{"compound": "W4SSe6Te", "space_group": "Cm", "system": "-2.25% biaxial strain in the (100) plane, other dimensions held", "method": "rev-vdW-DF2", "hole mass (harmonic mean over directions) [m_e]": 1.195, "energy relative to the unstrained cell [meV/atom]": 15.83, "mean in-plane stress, positive in tension [GPa]": -5.550}
{"compound": "Zr2N2O", "space_group": "P1", "system": "-1.5% uniaxial strain along [001]", "method": "PBEsol", "remark": "doubtful", "hole mass (harmonic mean over directions) [m_e]": 0.882}
{"compound": "tetragonal KLaBiTaO₆", "space_group": "No. 99", "method": "r2SCAN+rVV10", "hole mass (harmonic mean over directions) [m_e]": 0.842}
{"compound": "zircon-type LaVO₄", "system": "+3% (100) biaxial strain, out-of-plane dimension fixed", "method": "r2SCAN", "remark": "doubtful", "hole mass (harmonic mean over directions) [m_e]": 1.599}